1. W3Ta4As2 in #139: r2SCAN meta-GGA density 15.37 g/cm³, energy above competing phases 92 meV/atom, cohesive energy 7.10 eV/atom, states at Fermi level 0.35 per eV per atom
2. CrGd2SiO8 in #82: r2SCAN meta-GGA density 6.18 g/cm³, cohesive energy 6.22 eV/atom